DFT results

Within LAK on r2SCAN geometries, a Ga atom (bonded to 4 O; 3.01 Å from the defect) at an O vacancy (charge 0; the missing O was bonded to 1 In and 2 Ga; nearest metals Ga at 1.7 Å, In at 2.0 Å, Ga at 2.1 Å, Ga at 3.0 Å and Zn at 3.3 Å) in amorphous phase of InGaZnO4 (270 K/ps quench) (remark: such values missed their lab check; a learned potential made the glass; the sign means little, as η is near 1) is found to have a quadrupole coupling C_Q of ⁷¹Ga of 20.2 MHz.